Computed values

| compound | symmetry | functional | average nearest-neighbor distance at the 6-coordinate As site [Å] |
|---|---|---|---|
| Sc4AsTeSeS | P2/m | r²SCAN | 2.699 |
| Sn3As2Se3Te3 | C2/m | r²SCAN | 2.906 |
| Y6CAs2S3 | C2/m | r²SCAN | 2.816 |
| Ba2SbAsO6 | Cm | r²SCAN | 2.234 |
| Sn2BiAsSe2S3 | Cm | PBEsol | 2.747 |
| Ag2AsF8 | C2/m | rev-vdW-DF2 | 1.775 |
| Sn2AsTeSe3 | C2 | r²SCAN | 2.862 |